α-quartz SiO2(10-10) surface with 7.6 vicinal silanols/nm², band of the Si-O stretch of OH bonded to Hf and Si (2 modes per cell) at the reacting site after the step O-H* + HfCl4 → O-HfCl3* + HCl, cell area 1.3 nm² / PBEsol (remark: not checked against measurements; the product may have lower forms; rough, from few k-points) / infrared intensity (per cell, summed over both in-plane directions): 550 km/mol
H-terminated Si(001)-(2×1), band of the wag of BH2 bonded to Ge and Si (one mode per cell) at the reacting site after the step BH3(g) + H* → BH2* + H2(g) (at a surface Ge atom next to Si), cell area 2.4 nm² / rev-vdW-DF2 (remark: not checked against measurements; the product may have lower forms) / infrared intensity (per cell, field normal to the surface): 1.9 km/mol